Simulation summary

| Crystal | Case | Functional | Remark | Initial-state ΔBE(O 1s) vs. the O mean in the defect-free film [eV] | Change in the atom's initial-state O 1s binding energy on introducing the defect [eV] |
|---|---|---|---|---|---|
| InGaZnO4 in a low-density amorphous state at 4.75 g/cm³ | O atom (neighbours Ga at 1.84 Å (which has 3 O), Zn at 1.87 Å (4 O), Zn at 1.92 Å (4 O); 2.97 Å from the defect) at an O vacancy holding one H (charge -1; as H on metal; the missing O was bonded to 1 Ga and 3 Zn; nearest metals Ga at 1.7 Å, Zn at 1.8 Å, Zn at 2.1 Å, Ga at 3.7 Å and In at 3.7 Å) | r2SCAN | not checked against measurements; a learned potential made the glass; it may ionize in a larger cell; metals trap two of the electrons, and in HSE06 such forms are almost never as stable as charge +1; without the cell's charged background, about 0.2 eV higher per unit of positive charge; with the core hole its sign may differ | -0.77 | -0.60 |